When electrons in Cs2TeO3 (space group P321) is calculated with r2SCAN with spin–orbit coupling, the S (900 K, doping 1e+18 cm⁻³) is -756 μV/K, the S (900 K, doping 1e+19 cm⁻³) is -557 μV/K, the S (900 K, doping 1e+20 cm⁻³) is -359 μV/K and the S (900 K, doping 1e+21 cm⁻³) is -166 μV/K. We ran HSE06 with spin–orbit coupling on holes in Na2MgGeO4 (space group Pc) (remark: The holes are so heavy that they may hop rather than move in bands, which the calculation assumes) and found that its S (900 K, doping 1e+18 cm⁻³) is 886 μV/K, its S (900 K, doping 1e+19 cm⁻³) is 688 μV/K, its S (900 K, doping 1e+20 cm⁻³) is 490 μV/K and its S (900 K, doping 1e+21 cm⁻³) is 292 μV/K.